Relaxed structures from a DFT study of a Ge vacancy near the interface of SiO2 on Si0.5Ge0.5(001) strained to Si

They can include metastable forms and reference structures, such as a clean host or a free molecule. Learned potentials proposed many of the starting structures, and made any amorphous part.

A periodic cell (Ge43H6O69Si89), relaxed in HSE06:
207
Lattice="10.8886 0 0 0 10.8886 0 0.5626 0.159 30.5215" pbc="T T T"
O 8.446 2.575 0.213
H 2.259 2.731 0.496
Si 3.647 9.479 0.539
Si 6.568 6.556 0.713
Si 7.515 1.333 0.778
Si 1.451 1.545 0.8
Si 9.365 3.807 0.837
Si 4.495 4.114 0.857
Si 2.696 5.413 1.747
Ge 5.27 8.168 1.874
Si 10.512 8.771 2
Si 2.714 0.073 2.08
Ge 5.884 2.614 2.115
Si 8.102 5.372 2.055
Si 8.617 10.548 2.111
Ge 10.874 2.678 2.221
Ge 9.576 6.896 3.241
Si 1.567 4.071 3.344
Ge 3.994 6.69 3.332
Si 6.866 9.446 3.285
Ge 4.194 1.393 3.405
Si 1.349 9.573 3.421
Ge 9.537 1.271 3.612
Si 6.956 4.073 3.621
Ge 0.106 5.434 4.676
Si 2.733 8.157 4.733
Si 2.832 2.763 4.819
Ge 5.451 5.444 4.843
Si 8.191 8.145 4.755
Ge 5.541 10.809 4.765
Si 8.273 2.727 4.966
Ge 0.101 10.852 4.978
Si 4.108 9.479 6.15
Si 9.66 4.109 6.214
Ge 1.436 6.798 6.189
Ge 6.911 6.786 6.228
Si 9.518 9.475 6.225
Ge 6.883 1.314 6.253
Ge 1.532 1.379 6.269
Si 4.121 4.083 6.256
Ge 5.515 2.739 7.64
Si 2.774 5.421 7.626
Si 8.269 5.39 7.604
Ge 5.51 8.197 7.608
Ge 10.938 8.163 7.617
Si 2.826 10.82 7.612
Si 8.227 10.828 7.647
Ge 11.017 2.772 7.652
Ge 4.128 1.338 9.02
Ge 9.584 1.352 9.026
Si 6.941 4.065 9.024
Ge 4.131 6.801 9.034
Ge 9.583 6.759 9.033
Si 1.459 9.505 9.007
Si 6.883 9.523 9.05
Si 1.497 4.083 9.068
Si 2.837 2.735 10.441
Ge 5.551 5.401 10.427
Si 2.793 8.201 10.434
Si 8.235 8.156 10.393
Ge 10.982 10.84 10.433
Ge 5.508 10.882 10.448
Si 8.256 2.742 10.452
Ge 10.98 5.387 10.454
Ge 1.508 1.343 11.836
Si 4.182 4.062 11.845
Ge 1.493 6.779 11.843
Si 9.551 9.479 11.788
Si 4.11 9.562 11.839
Ge 6.877 1.393 11.869
Si 9.607 4.057 11.865
Ge 6.945 6.794 11.851
Ge 11.018 2.719 13.239
Si 2.875 5.407 13.23
Ge 10.911 8.125 13.197
Ge 5.531 8.235 13.177
Si 8.188 10.794 13.162
Si 8.289 5.403 13.267
Si 2.816 10.879 13.306
Ge 5.52 2.79 13.357
Ge 9.57 1.239 14.496
Si 1.551 4.067 14.614
Ge 4.226 6.841 14.611
Si 1.416 9.445 14.552
Si 6.869 9.528 14.647
Si 6.978 4.14 14.73
Ge 9.591 6.773 14.735
Ge 4.131 1.383 14.801
Si 8.333 2.65 15.947
Si 10.895 10.716 15.864
Si 2.766 8.162 15.952
Ge 11.091 5.375 16.05
Ge 5.784 5.71 16.106
Si 8.211 8.223 16.059
Si 2.984 2.997 16.173
Ge 5.58 10.877 16.159
O 1.032 0.849 16.625
Si 10.044 3.6 17.213
Si 4.196 4.591 17.327
Si 3.947 9.589 17.35
Si 9.386 9.736 17.341
Si 7.279 1.16 17.406
Si 1.794 6.563 17.358
Si 0.781 2.014 17.718
O 2.268 2.667 17.663
Ge 6.909 7.172 17.771
O 3.03 5.62 17.876
O 8.375 10.921 17.89
H 3.036 10.54 18.04
O 4.979 3.953 18.604
H 9.609 4.014 18.558
O 6.775 2.003 18.712
O 1.071 7.188 18.673
O 9.954 8.935 18.657
Si 5.308 8.548 18.887
O 0.371 1.3 19.103
Si 6.283 3.398 19.367
O 7.506 4.47 19.409
O 9.57 6.396 19.448
Si 10.607 7.651 19.408
Si 7.992 6.012 19.649
O 5.912 9.837 19.729
O 4.732 7.526 20.043
Si 10.947 1.239 20.675
O 5.809 3.122 20.872
O 11.034 8.123 20.893
O 9.347 1.155 20.977
O 7.761 6.299 21.246
Si 5.642 10.393 21.229
O 0.711 10.75 21.24
O 4.668 0.784 21.306
O 0.675 2.563 21.335
O 3.263 2.936 21.642
Si 4.569 7.661 21.649
Si 4.74 2.33 21.775
O 7.054 10.858 21.836
Si 10.937 9.408 21.861
O 3.065 7.216 22.028
Si 8.609 0.229 22.093
O 1.605 4.927 22.066
O 4.924 9.193 22.057
O 9.362 9.689 22.127
Si 1.797 3.308 22.213
O 5.551 6.687 22.469
Si 7.042 6.128 22.691
Si 2.398 6.048 22.919
O 6.998 4.586 23.196
O 5.314 2.487 23.281
O 0.792 9.109 23.252
O 8.782 0.959 23.512
O 1.566 2.791 23.724
O 3.556 5.23 23.7
O 7.733 7.016 23.861
Si 6.267 3.479 24.134
O 1.48 6.717 24.056
H 1.951 3.26 24.467
Si 0.706 8.066 24.474
O 10.086 7.644 24.756
Si 8.245 1.252 24.99
O 7.319 2.575 24.956
O 5.364 4.243 25.241
Si 4.023 5.128 25.231
Si 8.623 7.205 25.198
O 7.402 10.847 25.513
H 3.302 10.313 25.554
O 4.311 6.588 25.835
O 1.326 8.742 25.792
O 9.544 1.551 25.902
O 2.799 4.408 26.003
O 8.662 5.764 25.96
O 8.103 8.376 26.209
O 5.626 8.847 26.161
Si 2.474 9.607 26.536
Si 7.043 9.583 26.456
O 0.854 2.913 26.839
Si 4.708 7.731 26.893
Si 10.267 2.29 27.135
Si 2.132 3.771 27.327
Si 9.012 5.169 27.424
O 3.389 8.528 27.377
O 9.327 3.577 27.497
O 1.817 10.717 27.509
O 3.248 2.808 27.989
O 5.411 4.306 28.017
O 10.268 6.018 27.978
O 6.934 10.17 27.969
O 5.494 6.968 28.121
O 10.49 1.114 28.247
O 5.53 1.56 28.28
O 1.742 4.944 28.368
O 7.722 5.464 28.359
Si 4.734 2.933 28.588
Si 6.157 5.586 28.637
Si 0.855 0.194 28.759
Si 6.19 0.261 29.027
Si 11.405 5.723 29.096
O 11.357 9.658 29.435
O 1.013 7.105 29.741
O 5.026 10.332 29.807
O 1.614 1.069 29.866
O 7.312 0.807 30.039
H 7.85 7.318 30.084
O 4.73 3.232 30.163
O 10.736 4.717 30.161
O 6.053 5.551 30.348
Si 1.237 8.574 30.408
O 2.86 8.877 30.471

A periodic cell (Ge43H6O69Si89, charge -1, net moment 1 μB), relaxed in HSE06:
207
Lattice="10.8886 0 0 0 10.8886 0 0.5626 0.159 30.5215" pbc="T T T"
O 8.443 2.594 0.236
H 2.179 2.788 0.497
Si 3.649 9.49 0.55
Si 4.461 4.105 0.705
Si 7.485 1.356 0.774
Si 1.437 1.566 0.819
Si 9.382 3.817 0.851
Si 7.18 7.19 0.916
Si 2.686 5.353 1.744
Ge 5.304 8.226 1.885
Si 10.507 8.764 2.01
Si 2.728 0.101 2.087
Ge 5.842 2.665 2.066
Si 8.191 5.446 2.054
Si 8.596 10.541 2.096
Ge 10.862 2.675 2.258
Ge 4.018 6.674 3.271
Ge 9.661 6.879 3.299
Si 6.852 9.487 3.322
Ge 4.228 1.41 3.411
Si 1.573 4.064 3.372
Si 1.363 9.581 3.41
Ge 9.511 1.26 3.613
Si 6.967 4.114 3.556
Ge 0.163 5.439 4.738
Si 2.776 8.163 4.699
Si 8.212 8.152 4.746
Si 2.85 2.758 4.828
Ge 5.468 5.457 4.817
Ge 5.566 10.854 4.809
Si 8.271 2.764 4.937
Ge 0.106 10.856 4.968
Si 4.125 9.491 6.147
Si 4.144 4.097 6.248
Si 9.669 4.115 6.218
Ge 1.499 6.821 6.202
Ge 6.927 6.794 6.218
Si 9.531 9.48 6.224
Ge 1.54 1.376 6.268
Ge 6.906 1.365 6.271
Si 2.814 5.434 7.637
Si 8.279 5.4 7.605
Ge 5.529 8.207 7.602
Ge 10.963 8.173 7.612
Si 2.833 10.817 7.613
Si 8.247 10.848 7.644
Ge 5.529 2.768 7.655
Ge 11.026 2.773 7.651
Ge 4.139 1.346 9.014
Ge 9.603 1.357 9.036
Si 6.957 4.082 9.038
Ge 4.162 6.813 9.046
Ge 9.603 6.769 9.026
Si 1.473 9.51 9.017
Si 6.901 9.536 9.042
Si 1.514 4.091 9.06
Si 2.85 2.741 10.438
Ge 5.572 5.414 10.444
Si 2.81 8.206 10.439
Si 8.254 8.167 10.387
Ge 10.997 10.845 10.444
Ge 5.52 10.89 10.443
Si 8.272 2.748 10.457
Ge 10.995 5.392 10.45
Ge 1.525 1.351 11.84
Si 4.194 4.068 11.847
Ge 1.507 6.781 11.845
Si 9.564 9.485 11.793
Si 4.125 9.572 11.84
Ge 6.888 1.398 11.87
Si 9.623 4.065 11.867
Ge 6.967 6.808 11.856
Ge 11.031 2.725 13.242
Si 2.885 5.408 13.236
Ge 10.924 8.127 13.2
Ge 5.545 8.245 13.179
Si 8.198 10.799 13.165
Si 8.305 5.41 13.271
Si 2.829 10.886 13.31
Ge 5.53 2.793 13.359
Ge 9.583 1.245 14.498
Si 1.561 4.07 14.622
Ge 4.237 6.848 14.61
Si 1.427 9.45 14.553
Si 6.99 4.145 14.729
Ge 9.605 6.777 14.741
Si 6.879 9.533 14.652
Ge 4.141 1.389 14.807
Si 8.342 2.653 15.949
Si 10.904 10.717 15.865
Si 2.775 8.165 15.955
Ge 11.1 5.376 16.059
Ge 5.791 5.712 16.105
Si 8.218 8.223 16.064
Si 2.987 2.995 16.185
Ge 5.589 10.88 16.164
O 1.038 0.844 16.639
Si 10.051 3.601 17.22
Si 4.202 4.595 17.326
Si 9.393 9.736 17.341
Si 7.289 1.161 17.407
Si 1.803 6.567 17.363
Si 3.957 9.59 17.352
Si 0.784 2.011 17.728
O 2.271 2.664 17.676
Ge 6.916 7.17 17.774
O 3.04 5.625 17.882
O 8.386 10.923 17.894
H 3.047 10.54 18.048
O 4.989 3.957 18.602
H 9.614 4.012 18.565
O 6.784 2.005 18.712
O 1.078 7.189 18.681
O 9.962 8.935 18.659
Si 5.317 8.547 18.888
O 0.363 1.292 19.11
Si 6.288 3.397 19.368
O 7.511 4.469 19.418
Si 10.612 7.652 19.412
O 9.574 6.396 19.452
Si 7.995 6.013 19.656
O 5.918 9.836 19.733
O 4.743 7.523 20.043
Si 10.933 1.239 20.683
O 5.802 3.113 20.866
O 11.033 8.123 20.897
O 9.333 1.16 20.989
Si 5.633 10.395 21.229
O 4.648 0.78 21.293
O 0.66 2.569 21.329
O 7.763 6.302 21.251
O 0.692 10.751 21.257
O 3.248 2.938 21.614
Si 4.572 7.656 21.651
Si 4.721 2.327 21.763
O 7.036 10.878 21.842
Si 10.914 9.405 21.869
O 1.589 4.936 22.041
O 3.065 7.215 22.015
Si 8.594 0.228 22.101
O 4.92 9.191 22.055
O 9.334 9.68 22.103
Si 1.787 3.318 22.2
O 5.553 6.684 22.471
Si 7.042 6.115 22.696
Si 2.388 6.048 22.903
O 6.994 4.563 23.169
O 5.287 2.483 23.269
O 0.745 9.106 23.269
O 8.778 0.93 23.53
O 1.562 2.8 23.709
O 3.537 5.21 23.669
O 7.732 6.985 23.876
O 1.477 6.722 24.04
Si 6.251 3.47 24.119
H 1.946 3.262 24.458
Si 0.686 8.053 24.489
O 10.079 7.591 24.776
O 7.293 2.553 24.935
Si 8.213 1.227 25.004
O 5.355 4.259 25.204
Si 3.998 5.119 25.208
Si 8.61 7.172 25.227
O 7.362 10.824 25.509
H 3.278 10.302 25.559
O 4.247 6.593 25.786
O 1.304 8.737 25.799
O 9.498 1.527 25.93
O 2.776 4.372 25.959
O 8.628 5.742 26
O 8.098 8.369 26.205
O 5.612 8.813 26.163
Si 2.459 9.596 26.549
Si 7.02 9.558 26.465
O 0.803 2.916 26.802
Si 4.682 7.693 26.886
Si 10.234 2.28 27.152
Si 2.097 3.752 27.292
O 3.372 8.51 27.372
O 9.287 3.554 27.525
Si 8.942 5.145 27.48
O 1.809 10.708 27.523
O 3.184 2.756 27.943
O 5.355 4.217 27.936
O 10.201 5.997 28.035
O 6.935 10.143 27.975
O 5.445 6.89 28.073
O 5.483 1.493 28.202
O 10.491 1.107 28.258
O 1.713 4.953 28.303
O 7.641 5.412 28.387
Si 4.681 2.863 28.542
Si 6.056 5.495 28.661
Si 0.853 0.186 28.781
Si 6.177 0.255 29.013
Si 11.396 5.708 29.096
O 11.361 9.645 29.447
O 1.017 7.094 29.727
O 5.025 10.324 29.807
O 1.602 1.06 29.894
O 7.294 0.853 30.004
H 7.975 7.426 29.973
O 4.654 3.073 30.129
O 10.799 4.668 30.167
O 5.797 5.392 30.255
Si 1.24 8.555 30.422
O 2.863 8.874 30.488

A periodic cell (Ge43H6O69Si89, charge -2), relaxed in HSE06:
207
Lattice="10.8886 0 0 0 10.8886 0 0.5626 0.159 30.5215" pbc="T T T"
O 8.444 2.591 0.253
H 2.178 2.781 0.524
Si 3.665 9.464 0.572
Si 4.453 4.082 0.72
Si 7.488 1.347 0.785
Si 1.431 1.561 0.845
Si 7.497 7.521 0.833
Si 9.359 3.841 0.871
Si 2.69 5.336 1.763
Ge 5.391 8.178 1.804
Si 8.139 5.532 1.961
Si 10.462 8.761 2.002
Si 2.728 0.086 2.099
Ge 5.849 2.661 2.083
Si 8.588 10.495 2.081
Ge 10.846 2.682 2.269
Ge 4.051 6.7 3.23
Ge 9.652 6.85 3.281
Si 6.827 9.48 3.311
Ge 4.228 1.403 3.419
Si 1.567 4.058 3.386
Si 1.353 9.558 3.399
Si 6.997 4.159 3.512
Ge 9.476 1.256 3.594
Ge 0.164 5.448 4.743
Si 8.212 8.15 4.722
Si 2.798 8.17 4.68
Si 2.853 2.755 4.832
Ge 5.471 5.46 4.791
Ge 5.579 10.857 4.817
Si 8.274 2.794 4.914
Ge 0.096 10.859 4.942
Si 4.131 9.494 6.145
Si 4.152 4.106 6.236
Si 9.673 4.121 6.217
Ge 1.519 6.83 6.188
Ge 6.928 6.795 6.203
Si 9.528 9.48 6.204
Ge 1.532 1.368 6.258
Ge 6.917 1.39 6.257
Ge 5.535 2.779 7.648
Ge 11.028 2.773 7.644
Si 2.821 5.44 7.628
Si 8.279 5.407 7.6
Ge 5.537 8.208 7.595
Ge 10.97 8.181 7.594
Si 2.83 10.816 7.607
Si 8.251 10.855 7.627
Ge 4.141 1.352 9.001
Ge 9.606 1.358 9.029
Si 6.961 4.089 9.036
Ge 4.169 6.817 9.041
Ge 9.609 6.778 9.014
Si 1.473 9.511 9.013
Si 6.907 9.543 9.031
Si 1.519 4.094 9.05
Si 2.855 2.746 10.431
Ge 5.577 5.419 10.442
Ge 10.998 5.397 10.44
Si 2.813 8.208 10.434
Si 8.261 8.176 10.377
Ge 10.999 10.847 10.44
Ge 5.522 10.894 10.433
Si 8.276 2.751 10.451
Ge 1.529 1.355 11.833
Si 4.198 4.072 11.843
Ge 1.51 6.782 11.84
Ge 6.975 6.815 11.849
Si 9.568 9.489 11.791
Si 4.129 9.577 11.833
Ge 6.891 1.399 11.864
Si 9.628 4.07 11.86
Ge 11.036 2.729 13.236
Si 2.888 5.41 13.233
Ge 10.928 8.13 13.197
Ge 5.55 8.25 13.173
Si 8.202 10.802 13.165
Si 8.309 5.414 13.266
Si 2.833 10.889 13.305
Ge 5.533 2.796 13.355
Ge 9.589 1.249 14.495
Si 1.564 4.072 14.62
Ge 4.241 6.853 14.605
Si 1.431 9.454 14.551
Si 6.994 4.147 14.725
Ge 9.609 6.78 14.739
Si 6.882 9.536 14.651
Ge 4.144 1.392 14.805
Si 8.346 2.656 15.947
Si 10.906 10.719 15.864
Si 2.778 8.168 15.953
Ge 11.104 5.379 16.058
Ge 5.794 5.715 16.101
Si 8.218 8.222 16.063
Si 2.99 2.997 16.183
Ge 5.592 10.884 16.163
O 1.037 0.837 16.656
Si 10.054 3.603 17.218
Si 4.206 4.598 17.322
Si 9.394 9.736 17.337
Si 7.293 1.164 17.405
Si 1.806 6.568 17.361
Si 3.961 9.591 17.352
Si 0.786 2.014 17.732
O 2.273 2.666 17.677
Ge 6.917 7.171 17.776
O 3.044 5.627 17.884
O 8.39 10.926 17.896
H 3.053 10.538 18.055
O 4.993 3.96 18.601
H 9.62 4.012 18.566
O 6.791 2.008 18.714
O 1.082 7.189 18.681
O 9.966 8.938 18.658
Si 5.318 8.546 18.889
O 0.369 1.308 19.124
Si 6.291 3.399 19.367
O 7.515 4.471 19.426
Si 10.615 7.655 19.41
O 9.577 6.4 19.458
Si 7.996 6.018 19.66
O 5.918 9.835 19.737
O 4.743 7.526 20.049
Si 10.936 1.246 20.694
O 5.802 3.114 20.864
O 11.04 8.128 20.895
O 9.336 1.165 20.999
Si 5.634 10.396 21.231
O 4.649 0.781 21.294
O 0.662 2.572 21.35
O 7.768 6.303 21.258
O 0.694 10.755 21.263
O 3.25 2.939 21.617
Si 4.576 7.657 21.656
Si 4.725 2.329 21.765
O 7.038 10.88 21.841
Si 10.916 9.406 21.871
O 3.069 7.215 22.024
Si 8.595 0.229 22.107
O 1.594 4.938 22.055
O 4.922 9.193 22.059
O 9.334 9.679 22.097
Si 1.794 3.321 22.215
O 5.559 6.686 22.474
Si 7.047 6.116 22.705
Si 2.394 6.051 22.919
O 6.997 4.562 23.171
O 5.292 2.484 23.269
O 0.745 9.106 23.271
O 8.78 0.921 23.538
O 1.581 2.799 23.722
O 3.542 5.211 23.68
O 7.736 6.984 23.884
O 1.481 6.73 24.049
Si 6.255 3.469 24.125
H 1.942 3.265 24.48
Si 0.686 8.059 24.499
O 10.079 7.595 24.777
O 7.297 2.548 24.933
Si 8.214 1.219 25.015
O 5.359 4.257 25.207
Si 4 5.116 25.224
Si 8.612 7.172 25.242
O 7.358 10.818 25.511
H 3.284 10.296 25.565
O 4.247 6.592 25.791
O 1.302 8.751 25.802
O 9.501 1.52 25.931
O 2.777 4.364 25.961
O 8.635 5.741 26.006
O 8.099 8.373 26.209
O 5.612 8.804 26.172
Si 7.016 9.557 26.482
Si 2.463 9.601 26.563
O 0.801 2.916 26.793
Si 4.681 7.687 26.901
Si 10.237 2.275 27.158
Si 2.091 3.751 27.302
O 3.367 8.505 27.375
O 9.286 3.546 27.518
Si 8.936 5.138 27.493
O 1.821 10.722 27.526
O 3.17 2.749 27.95
O 5.325 4.217 27.942
O 10.19 5.99 28.048
O 6.927 10.15 27.981
O 5.439 6.881 28.081
O 5.472 1.489 28.195
O 10.499 1.103 28.256
O 1.702 4.959 28.296
O 7.618 5.377 28.371
Si 4.67 2.855 28.553
Si 6.042 5.485 28.684
Si 0.863 0.188 28.795
Si 6.164 0.259 29.028
Si 11.388 5.705 29.113
O 11.373 9.638 29.432
O 1.018 7.091 29.73
O 5.009 10.332 29.812
O 1.599 1.067 29.906
H 7.805 7.33 29.918
O 7.286 0.871 30.001
O 4.647 3.045 30.139
O 10.805 4.646 30.168
O 5.767 5.366 30.262
Si 1.233 8.555 30.436
O 2.857 8.87 30.505

A periodic cell (Ge43H6O69Si89, charge -3, net moment 1 μB), relaxed in HSE06:
207
Lattice="10.8886 0 0 0 10.8886 0 0.5626 0.159 30.5215" pbc="T T T"
O 2.881 8.151 0.16
O 8.372 2.639 0.297
Si 4.439 4.151 0.697
Si 1.726 7.066 0.662
Si 3.949 9.297 0.697
Si 1.347 1.242 0.801
Si 7.296 1.514 0.847
Si 9.436 3.754 0.913
Si 7.572 7.319 0.885
Si 9.202 9.074 0.869
Si 2.803 5.352 1.916
Ge 5.643 8.195 2.004
Ge 5.737 2.785 2.131
Si 8.406 5.484 2.128
Ge 0.148 8.114 2.092
Si 2.799 10.832 2.086
Si 8.309 10.808 2.205
Ge 0.14 2.664 2.25
Ge 4.168 1.411 3.421
Ge 4.175 6.759 3.359
Si 7.064 4.143 3.549
Si 1.358 4.315 3.501
Si 1.508 9.48 3.511
Si 6.908 9.513 3.547
Ge 9.621 1.31 3.634
Ge 10.014 6.468 3.676
Si 2.782 2.867 4.792
Si 8.404 8.081 4.794
Ge 5.554 5.423 4.859
Si 2.772 8.033 4.867
Ge 5.508 10.877 4.923
Si 8.417 2.858 4.987
Ge 0.14 10.789 4.955
Ge 1.204 6.409 5.942
Si 9.893 4.36 6.082
Ge 1.521 1.407 6.242
Ge 6.991 1.404 6.236
Ge 6.997 6.802 6.247
Si 4.1 9.451 6.213
Si 4.156 4.096 6.262
Si 9.618 9.436 6.297
Ge 5.578 2.763 7.642
Ge 10.979 2.827 7.598
Si 8.345 5.335 7.575
Si 2.774 5.465 7.577
Ge 0.208 8.054 7.553
Ge 5.56 8.196 7.63
Si 2.814 10.835 7.617
Si 8.287 10.849 7.641
Ge 4.166 1.345 8.996
Ge 9.641 1.368 9.027
Si 1.549 4.064 9.02
Si 6.985 4.092 9.036
Ge 4.159 6.778 9.025
Ge 9.63 6.764 8.99
Si 1.474 9.478 9.003
Si 6.94 9.532 9.044
Si 2.87 2.733 10.428
Ge 5.581 5.404 10.441
Ge 11.019 5.37 10.411
Si 2.839 8.201 10.426
Si 8.292 8.151 10.38
Ge 11.008 10.821 10.434
Ge 5.539 10.88 10.433
Si 8.291 2.742 10.45
Ge 1.548 1.329 11.826
Si 4.206 4.059 11.847
Ge 1.522 6.763 11.819
Ge 6.989 6.795 11.845
Si 9.582 9.473 11.795
Si 4.148 9.561 11.837
Ge 6.906 1.389 11.863
Si 9.652 4.06 11.854
Ge 11.058 2.715 13.23
Si 2.893 5.398 13.233
Ge 10.947 8.109 13.19
Ge 5.569 8.232 13.175
Si 8.212 10.787 13.164
Si 8.329 5.4 13.264
Si 2.848 10.872 13.309
Ge 5.542 2.781 13.356
Ge 9.604 1.237 14.488
Si 1.445 9.433 14.55
Si 1.576 4.059 14.628
Ge 4.248 6.841 14.605
Si 7.007 4.132 14.718
Ge 9.625 6.767 14.738
Si 6.893 9.523 14.654
Ge 4.153 1.381 14.813
Si 8.356 2.641 15.941
Si 10.917 10.701 15.854
Si 2.787 8.152 15.964
Ge 11.117 5.371 16.065
Ge 5.801 5.694 16.099
Si 8.233 8.21 16.065
Si 2.997 2.983 16.199
Ge 5.603 10.87 16.169
O 1.049 0.821 16.648
Si 10.058 3.596 17.213
Si 4.215 4.585 17.334
Si 9.406 9.726 17.335
Si 7.308 1.15 17.401
Si 1.819 6.553 17.375
Si 3.972 9.576 17.361
Si 0.78 2.001 17.714
O 2.271 2.646 17.695
Ge 6.922 7.158 17.773
O 3.059 5.617 17.909
O 8.403 10.914 17.907
H 3.07 10.519 18.08
O 5.007 3.954 18.622
H 9.632 3.988 18.571
O 6.811 1.997 18.717
O 1.095 7.174 18.704
O 9.979 8.932 18.667
Si 5.328 8.529 18.897
O 11.212 1.279 19.094
Si 6.312 3.387 19.368
O 7.533 4.461 19.445
Si 10.627 7.652 19.418
O 9.585 6.4 19.489
Si 8 6.016 19.657
O 5.926 9.82 19.755
O 4.757 7.517 20.076
Si 10.92 1.252 20.666
O 5.831 3.087 20.871
O 11.048 8.14 20.907
O 9.332 1.183 21.037
Si 5.641 10.387 21.241
O 4.651 0.769 21.311
O 0.659 2.596 21.276
O 7.752 6.303 21.259
O 0.696 10.777 21.252
O 3.255 2.944 21.554
Si 4.722 2.326 21.747
Si 4.582 7.657 21.677
Si 10.934 9.427 21.869
O 7.042 10.876 21.856
O 1.607 4.951 21.969
O 3.063 7.248 22.046
Si 8.595 0.234 22.134
Si 1.796 3.334 22.136
O 4.938 9.19 22.086
O 9.354 9.695 22.124
O 5.552 6.679 22.511
Si 7.045 6.101 22.704
Si 2.345 6.066 22.88
O 6.995 4.543 23.163
O 5.234 2.512 23.271
O 0.786 9.149 23.265
O 8.741 0.911 23.581
O 1.566 2.818 23.643
O 3.48 5.242 23.677
O 7.76 6.94 23.89
O 1.34 6.699 23.961
Si 6.218 3.481 24.119
H 1.991 3.246 24.393
Si 0.68 8.083 24.472
O 10.037 7.785 24.794
O 7.227 2.538 24.947
Si 8.119 1.191 25.039
O 5.344 4.322 25.183
Si 3.936 5.099 25.214
Si 8.614 7.216 25.243
O 7.217 10.797 25.485
O 1.413 8.663 25.761
O 2.758 4.202 25.871
O 4.09 6.558 25.861
O 9.368 1.459 26.015
O 8.79 5.817 26.039
O 7.958 8.356 26.191
O 5.452 8.826 26.258
H 2.859 10.605 26.446
Si 6.896 9.549 26.487
O 0.812 2.653 26.729
Si 4.569 7.649 26.967
Si 2.155 9.434 26.982
Si 10.193 2.217 27.185
Si 2.079 3.544 27.198
O 9.401 3.605 27.485
Si 9.035 5.189 27.526
O 3.252 8.371 27.565
O 3.202 2.616 27.874
O 5.361 4.153 27.938
O 5.445 6.825 28.047
O 6.932 10.162 27.979
O 1.061 9.917 28.057
O 1.661 4.743 28.166
O 10.263 6.022 28.188
O 5.445 1.449 28.289
O 7.654 5.375 28.325
O 10.337 1.134 28.37
Si 4.649 2.827 28.574
Si 6.077 5.445 28.643
Si 6.185 0.225 29.078
Si 0.613 5.519 29.135
Si 11.045 10.752 29.129
O 1.441 6.704 29.833
O 9.971 9.75 29.794
O 5.105 10.214 29.865
O 7.273 0.899 30.036
H 7.866 7.23 29.966
O 4.509 3.147 30.137
O 10.861 4.461 30.141
O 5.82 5.374 30.228
O 1.067 0.402 30.318
H 2.569 2.324 30.4
